PET-OMat-S (machine-learned potential) predicts that Ga₂AsSb [#31] (remark: without LO-TO splitting) has a highest optical phonon frequency at Γ of 243 1/cm.
DFT (PBE) predicts that ZnAl2 [I4/mmm] (at 4 GPa) (remark: without LO-TO splitting) has a highest optical phonon frequency at Γ of 292 1/cm.